First-principles data

| Crystal | System | Method | Distance between the tantalum solute and its closest ruthenium neighbor [angstrom] | Bader charge of the Ta solute [e] | μ_Hirshfeld(Ta solute) [Bohr magnetons] | Site volume of the Ta solute from Voronoi tessellation [Å^3] |
|---|---|---|---|---|---|---|
| Ta at the (21-31) twin boundary in hcp Ru | most stable solute configuration, Γ = 1/0.93 atoms/nm² | r2SCAN | 2.53 | 1.42 | 0.00 | 16.4 |